formula; space group; case; functional; remark; result
tetragonal Ti4CN; I-4m2, tetragonal; (001) plane strained biaxially by -0.5%; DFT-PBEsol; -; "density of states within about 0.2 eV of the Fermi level 0.512 states/eV per atom; energy relative to the unstrained cell 0.966 meV/atom; mean in-plane stress, positive in tension -2.418 GPa"
hexagonal YPbAsI2; P-6m2, hexagonal; -; r2SCAN+rVV10; -; computed band gap 0.97 eV
monoclinic WMoSe2Te2; Cm, monoclinic; -; DFT (LDA); -; hole mass (harmonic mean over directions) 1.335 m_e
orthorhombic Sn3HfZr2O9; Cmmm, orthorhombic; -; DFT-PBE; doubtful: it includes the strain energy of another functional's geometry; energy of formation -2.37 eV per atom
tetragonal Sr2SbF; P4/mmm, tetragonal; -; SevenNet-0 (machine-learned potential); without LO-TO splitting; top optical phonon 141 cm⁻¹
cubic potassium niobium oxide; -; -; DFT-PBE; -; lowest optical phonon at the zone centre (negative if imaginary) -235.3 cm⁻¹
tetragonal BeTeO4; I-4, tetragonal; -; DFT-r2SCAN; -; "lowest optical phonon at the zone centre (negative if imaginary) 157.5 cm⁻¹; mean electronic relative permittivity 2.860; long-wavelength refractive index (mean over directions) 1.691; birefringence (extraordinary less ordinary index) 0.036"
monoclinic Mg3Cd3Zn2S8; C2/m, monoclinic; -; GLLB-SC; -; hole mass (harmonic mean over directions) 0.606 m_e
PtNi3Ge2Si2; Pm; -; RPBE; doubtful: it includes the strain energy of another functional's geometry; energy of formation -0.34 eV per atom
rhombohedral BaFe2SnO6; R3, rhombohedral; -; DFT-PBEsol; -; largest spin moment on one atom 3.667 μB
rhombohedral Sn5Ge4Pb; R3m, rhombohedral; -; DFT-PBEsol; -; energy of formation 0.11 eV per atom
monoclinic Li3CrFe4O8; C2/m, monoclinic; -; DFT-r2SCAN; -; net moment 0.13 μB per atom